Calculated properties

Task: estimate the ωB97M-V//ωB97X-D3(BJ) result for gaseous B(SH)2 (name: bis(sulfanyl)boron).
Answer: B 2p share of the orbital emptied by vertical ionization 45 %, B 2s share of the orbital emptied by vertical ionization 20 %, S 3p share of the orbital emptied by vertical ionization 17 %, share of the orbital emptied by vertical ionization that lies outside the free atoms' occupied shells 12 % and root-mean-square radius of the orbital emptied by vertical ionization 1.7 Å

Q: What does ωB97M-V//ωB97X-D3(BJ) give for gaseous BCl(NEt2) (name: chloro(diethylamido)boron)?
A: The B 2p share of the orbital emptied by vertical ionization is 44 %, the B 2s share of the orbital emptied by vertical ionization is 26 %, the Cl 3p share of the orbital emptied by vertical ionization is 15 %, the share of the orbital emptied by vertical ionization that lies outside the free atoms' occupied shells is 7 % and the root-mean-square radius of the orbital emptied by vertical ionization is 1.6 Å.

Task: estimate the ωB97M-V//ωB97X-D3(BJ) result for gaseous BH(AsH3) (name: (arsine)hydridoboron) (remark: a ground state's spin is unsure; a species has a lower, rearranged form).
Answer: B 2p share of the orbital emptied by vertical ionization 71 %, H 1s share of the orbital emptied by vertical ionization 15 %, As 4p share of the orbital emptied by vertical ionization 4 %, share of the orbital emptied by vertical ionization that lies outside the free atoms' occupied shells 9 % and root-mean-square radius of the orbital emptied by vertical ionization 1.7 Å

Task: estimate the ωB97M-V//ωB97X-D3(BJ) result for gaseous BMe(OtBu) (name: (tert-butoxo)(methyl)boron).
Answer: B 2p share of the orbital emptied by vertical ionization 43 %, B 2s share of the orbital emptied by vertical ionization 22 %, O 2p share of the orbital emptied by vertical ionization 10 %, C 2p share of the orbital emptied by vertical ionization 7 %, H 1s share of the orbital emptied by vertical ionization 6 % and share of the orbital emptied by vertical ionization that lies outside the free atoms' occupied shells 10 %